Computed values

Compound	Space group	Case	Theory	Magnetic moment of Y [μB]	Relaxation volume [Å³]	Shortest Y-Ta distance [Å]	Shortest Y-Al distance [Å]
Ta₂AlC	P6₃/mmc	Y_Al defect	r2SCAN	0	12.3	2.94	3.08